Computed values

Cs₃TeO₃F₃ (space group R3, rhombohedral) by SevenNet-l3i5 (machine-learned potential) => bulk modulus 28 GPa
Ta3WTi2C6 (space group P-3m1) by PBEsol => bulk modulus 322 GPa
TiWS₃Se (space group R3m, rhombohedral) by GFN1-xTB (tight binding) (remark: doubtful: it relaxed to a cell whose proportions differ from the given one's by over 8%) => bulk modulus 60 GPa
Co₂Pt₂Ni₃Al₇ intermetallic (space group P4/mmm, tetragonal) by MACE-MPA-0 (machine-learned potential) => bulk modulus 186 GPa
PtAl intermetallic (space group R3̄m, rhombohedral) by r2SCAN => bulk modulus 192 GPa
calcium titanium chloride CaTiCl₆ (space group R3̄, rhombohedral) by PET-OMat-S (machine-learned potential) => bulk modulus 13 GPa
Mn₃NbZn₈ intermetallic (space group P3m1, trigonal) by PET-OMat-S (machine-learned potential) => bulk modulus 89 GPa
Y₂CoIn₈ intermetallic (space group P4/mmm, tetragonal) by PBEsol => bulk modulus 71 GPa
YPdAl5 (space group P4/mmm) by HISS+SOC => bulk modulus 99 GPa
MgTiIrAl (space group F-43m) by PET-OMat-S (machine-learned potential) => bulk modulus 149 GPa
TiVO4 (space group Pmn21), on the lattice of VWO4 by r2SCAN => bulk modulus 90 GPa
TiMo intermetallic (space group C2/m, monoclinic) by PBEsol => bulk modulus 182 GPa